When (cyclopentadienyl)tris(dimethylamido)hafnium adsorbed on a full inhibitor layer of 3-hexyne (bound by hexyne → C6H9* + ½ H2; 3.4 per nm²), less one molecule per cell, on bare W(110) (1.48 nm² cell) is calculated with r2SCAN+rVV10, the minimum interatomic distance between C of the adsorbed molecule and W of the substrate surface is 2.19 Å, the h(Hf) of the precursor above the uppermost heavy atom of the unperturbed layer is 0.2 Å and the net Bader charge on the adsorbed molecule is -0.95 e.